Within DFT-HSE06, N_O defect near the interface between amorphous HfO₂ and the amorphous InGa₃Zn₂O₈ beneath it (site with 2 Hf and 1 In neighbors in amorphous InGa₃Zn₂O₈, 0.1 Å away from interface 1) (remark: one site in one model; shallow levels aren't counted; includes a wider rearrangement of the stack; a more oxidized form may be more stable) is found to have a stable defect charge at E_F − E_V = 0, with E_V that of a-InGa₃Zn₂O₈ of 5 e and a charge state of lowest formation energy at the conduction band minimum of amorphous InGa₃Zn₂O₈ of 3 e.

Within TASK, Mg on Ga's site near the interface of amorphous Al2O3 on amorphous InGa3Zn2O8 (0.3 Å into the amorphous InGa3Zn2O8 from interface 1, at a site bonded to 4 O) (remark: one site in one model; shallow levels aren't counted) is found to have a stable defect charge at E_F − E_V = 0, with E_V that of a-InGa₃Zn₂O₈ of 0.00 e and a charge state of lowest formation energy at the conduction band minimum of amorphous InGa₃Zn₂O₈ of -1 e.